Simulation summary

DD-r2SCAN predicts that a Hf self-interstitial (Hf(i)) in monoclinic hafnia in P21/c, No. 14 (spin-polarized, total moment 1 μB at charge state +1 and 0 μB at charge state 0, not the lowest-energy structure but a metastable one at charge state 0) (remark: the host also self-traps holes; such values missed their lab check) has an emission width at 0 K (hole capture at charge 0) of 0.46 eV.